DFT results

| Crystal | Functional | Interband ε_2 at 0.5 eV | Interband ε_2 at 0.75 eV | Interband ε_2 at 1 eV | Interband ε_2 at 1.25 eV | Interband ε_2 at 1.5 eV | Interband ε_2 at 2 eV |
|---|---|---|---|---|---|---|---|
| CsCl-type uranium monobismuthide | r2SCAN+rVV10 | 32 | 25 | 29 | 25 | 20 | 21 |